{"formula": "BiTeS", "sg": "C2/m", "case": "(001) biaxial strain, ε = -2%", "xc": "hybrid DFT (HSE06)", "computed bandgap energy [eV]": 0.0}
{"formula": "Pb8S5SeTe2", "sg": "P2/m", "case": "+3% strain applied along the [001] axis", "xc": "SOGGA11", "computed bandgap energy [eV]": 0.0}
{"formula": "In2Ga5PSb6", "sg": "R3m", "case": "+3.6% uniaxial strain along [0001], other dimensions held", "xc": "DFT (r2SCAN)", "computed bandgap energy [eV]": 0.0}
{"formula": "Ni-Pd-Cu compound Ni2Pd2Cu", "sg": "Cmcm", "xc": "HSEsol", "computed bandgap energy [eV]": 0.0}
{"formula": "B11 TiAu", "sg": "P4/nmm", "case": "+3% (110) biaxial strain, out-of-plane dimension fixed", "xc": "r2SCAN+rVV10", "computed bandgap energy [eV]": 0.0}
{"formula": "MgCdHg2S4 (magnesium cadmium mercury sulfide)", "sg": "P3m1", "xc": "PBEsol0", "computed bandgap energy [eV]": 1.6}
{"formula": "Zr3Ti5Si8", "sg": "Pm", "xc": "DFT-LDA", "computed bandgap energy [eV]": 0.0}
{"formula": "Li2GeO3", "sg": "Imm2", "xc": "r2SCAN+D3(BJ)-ATM", "computed bandgap energy [eV]": 3.6, "measured": "Li2GeO3 (phase not stated): optical gap = 6.0 eV (approximate value, photoluminescence)"}
{"formula": "Au-Cu-Zn compound AuCuZn2", "sg": "Pmmn", "case": "(001) biaxial strain, ε = -1.6%", "xc": "HSEsol", "computed bandgap energy [eV]": 0.0}
{"formula": "PbMgZnSe3 (lead magnesium zinc selenide)", "sg": "P3m1", "case": "constrained to the PbCdZnSe3 lattice", "xc": "DFT-LDA", "computed bandgap energy [eV]": 1.2}
{"formula": "Ga2TaPO8", "sg": "Cmmm", "case": "at 6 GPa", "xc": "TASK", "computed bandgap energy [eV]": 2.8}
{"formula": "Cd5Hg2STe6", "sg": "Cm", "case": "+2.4% (001) biaxial strain, out-of-plane dimension fixed", "xc": "hybrid DFT (HSE06)", "computed bandgap energy [eV]": 0.9}
{"formula": "Cu6GaSb (copper gallium antimonide)", "sg": "Pmm2", "case": "external pressure of 10 GPa", "xc": "DFT (r2SCAN)", "computed bandgap energy [eV]": 0.0}
{"formula": "FePd3Ni4", "sg": "I4/mmm", "xc": "HISS", "computed bandgap energy [eV]": 0.0}
{"formula": "MgGa2O4 (magnesium gallium oxide)", "sg": "Pnma", "xc": "MN12-SX", "computed bandgap energy [eV]": 5.1}
{"formula": "CsGeO6I", "sg": "P312", "xc": "hybrid DFT (HSE06)", "computed bandgap energy [eV]": 4.7}